First-principles data

LiFeO2 (Fd-3m), ion: Li, by: vacancy, directions: 1 by a search for hops corrected in HSE06 (with a learned potential, which alone relaxed some or all structures) -> activation energy for lithium migration by the vacancy mechanism along the most favourable path, calculated with HSE06 0.25 eV